Simulation summary

Formula; Space group; System; Functional; Remark; Result
RuSi; Pm-3m; Ru on Si's site paired with one Si vacancy; DFT-PBEsol; not checked against measurements; binding energy of the complex (Si vacancy and Ru on Si's site, energy released on pairing) 0.04 eV
free-standing 2H-WS2 monolayer containing W_S next to V_S in the opposite S sublayer; -; -; rev-vdW-DF2; not checked against measurements; binding energy of the complex (neutral pair from neutral constituents, energy released on pairing) 0.43 eV
manganese atom replacing molybdenum next to a missing selenium atom in a free-standing 2H-MoSe2 monolayer; -; -; r2SCAN+rVV10; not checked against measurements; binding energy of the complex (neutral pair from neutral constituents, energy released on pairing) 0.98 eV
Ru2Si; Pnma; Ru on Si's site paired with one Si vacancy; RPBE; "not checked against measurements; its lowest form is Ru vacancy plus 2 × Ru on Si's site"; binding energy of the complex (Ru vacancy and 2 × Ru on Si's site, energy released on pairing) 0.42 eV
RhAl; Pm-3m; Al on Rh's site paired with one Rh vacancy; DFT-r2SCAN; not checked against measurements; binding energy of the complex (Rh vacancy and Al on Rh's site, energy released on pairing) 0.17 eV
NiAl; Pm-3m, No. 221; missing Al atom; DFT-r2SCAN; "not checked against measurements; its lowest form is Ni vacancy plus Ni on Al's site"; binding energy of the complex (Ni vacancy and Ni on Al's site, energy released on pairing) 0.06 eV
Al3Hf; I4/mmm, No. 139; aluminum-on-hafnium-site plus hafnium monovacancy pair, TiAl3 prototype, Pearson symbol tI8; DFT-r2SCAN; "not checked against measurements; its lowest form is 2 × Hf vacancy plus Al interstitial"; binding energy of the complex (2 × Hf vacancy and Al interstitial, energy released on pairing) 1.15 eV
F_S–V_S complex with both defects in the same S plane of free-standing monolayer 2H-MoS2; -; -; r2SCAN+rVV10; not checked against measurements; binding energy of the complex (neutral pair from neutral constituents, energy released on pairing) 0.32 eV
V_Se–V_Se (adjacent, same plane) in free-standing 1T-ZrSe2 monolayer; -; -; DFT-HSE06; "depends on the cell's size; not checked against measurements"; binding energy of the complex (neutral pair from neutral constituents, energy released on pairing) -0.22 eV
Hf2Si; I4/mcm, No. 140; silicon-on-hafnium-site plus hafnium monovacancy pair; DFT-r2SCAN; not checked against measurements; binding energy of the complex (Hf vacancy and Si on Hf's site, energy released on pairing) 0.79 eV
Si on B's site beside a vacancy of N in free-standing monolayer h-BN; -; -; DFT-HSE06; not checked against measurements; binding energy of the complex (neutral pair from neutral constituents, energy released on pairing) 3.65 eV
Co on W's site beside a vacancy of Se in free-standing monolayer 2H-WSe2; -; -; DFT-HSE06; not checked against measurements; binding energy of the complex (neutral pair from neutral constituents, energy released on pairing) 1.50 eV
OsAl; Pm-3m, No. 221; missing Al atom; DFT-PBEsol; "not checked against measurements; its lowest form is Os vacancy plus Os on Al's site"; binding energy of the complex (Os vacancy and Os on Al's site, energy released on pairing) 0.46 eV
PtAl2; Fm-3m; Pt-Al divacancy; RPBE; not checked against measurements; binding energy of the complex (Al vacancy and Pt vacancy, energy released on pairing) 0.30 eV
Os2Al3; I4/mmm, No. 139; aluminum-on-osmium-site plus osmium monovacancy pair; RPBE; "not checked against measurements; uses lower magnetic states in which it wasn't relaxed"; binding energy of the complex (Os vacancy and Al on Os's site, energy released on pairing) 0.29 eV
YSi; Cmcm, No. 63; V_YV_Si; DFT-r2SCAN; "not checked against measurements; uses lower magnetic states in which it wasn't relaxed"; binding energy of the complex (Si vacancy and Y vacancy, energy released on pairing) 0.71 eV
AuAl; P21/m, No. 11; gold-on-aluminum-site plus aluminum monovacancy pair, unit cell angle β = 92°; DFT-PBEsol; not checked against measurements; binding energy of the complex (Al vacancy and Au on Al's site, energy released on pairing) 0.08 eV
Ni5Al3; Cmmm; Ni on Al's site paired with one Al vacancy, with the a axis shorter than b; DFT-PBEsol; "not checked against measurements; a lower form of the defect may exist"; binding energy of the complex (Al vacancy and Ni on Al's site, energy released on pairing) -0.06 eV
NiSi2; Fm-3m, No. 225; V_NiV_Si; DFT-r2SCAN; "not checked against measurements; which defect holds an off-stoichiometry is unsure"; binding energy of the complex (2 × Si vacancy and Si on Ni's site, energy released on pairing) 0.77 eV
Pt2Si; I4/mmm, No. 139; V_PtV_Si; RPBE; not checked against measurements; binding energy of the complex (Si vacancy and Pt vacancy, energy released on pairing) 0.03 eV
CaSi; Cmcm, No. 63; silicon-on-calcium-site plus calcium monovacancy pair; DFT-r2SCAN; "not checked against measurements; uses lower magnetic states in which it wasn't relaxed"; binding energy of the complex (Ca vacancy and Si on Ca's site, energy released on pairing) 0.14 eV
Ta2Si; I4/mcm; Ta-Si divacancy; DFT-PBEsol; not checked against measurements; binding energy of the complex (Si vacancy and Ta vacancy, energy released on pairing) 0.10 eV
Cu3Al; Pmmn, No. 59; copper-on-aluminum-site plus aluminum monovacancy pair, with lattice parameters ordered a < b; DFT-PBEsol; "not checked against measurements; its lowest form is Cu vacancy plus 2 × Cu on Al's site"; binding energy of the complex (Cu vacancy and 2 × Cu on Al's site, energy released on pairing) 0.07 eV
pair of adjacent S vacancies in the same plane of a freestanding puckered SnS monolayer; -; -; rev-vdW-DF2; "the same atoms are lower as another defect; not checked against measurements"; binding energy of the complex (neutral pair from neutral constituents, energy released on pairing) 0.03 eV
IrAl; Pm-3m, No. 221; iridium-on-aluminum-site plus aluminum monovacancy pair; DFT-PBEsol; "not checked against measurements; pairs of vacancies form at almost no cost in this crystal"; binding energy of the complex (Al vacancy and Ir on Al's site, energy released on pairing) -0.14 eV
Al2Ti; Cmmm, No. 65; titanium-on-aluminum-site plus aluminum monovacancy pair, with lattice parameters ordered a < b; DFT-PBEsol; not checked against measurements; binding energy of the complex (Al vacancy and Ti on Al's site, energy released on pairing) 0.15 eV
Zr3Al; Pm-3m; Al on Zr's site paired with one Zr vacancy; DFT-r2SCAN; not checked against measurements; binding energy of the complex (Zr vacancy and Al on Zr's site, energy released on pairing) 0.14 eV
titanium atom replacing molybdenum next to a missing tellurium atom in a free-standing 2H-MoTe2 monolayer; -; -; r2SCAN+rVV10; not checked against measurements; binding energy of the complex (neutral pair from neutral constituents, energy released on pairing) 0.31 eV